DFT-HSE06 run on Ni3RhAl8 (space group Pm-3m) (remark: doubtful: it includes the strain energy of another functional's geometry) finished: energy of mixing from RhAl2 and NiAl2 in the Fm-3m structure = 6.070 meV/atom